{"compound": "In2GaAs3(100) surface", "space_group": "Imm2, #44", "system": "8.4 Å slab", "method": "GGA-PBEsol", "CBM depth below vacuum [eV]": 3.99}